{"formula": "Au adatom on freestanding pristine 1H-MoS2 monolayer, biaxially stretched by 6%", "case": "adsorbed state, relaxed", "xc": "r²SCAN+rVV10", "remark": "the spin state depends on the k-mesh", "Hirshfeld moment of Au [μB]": 0.20, "net spin moment [μB]": 1}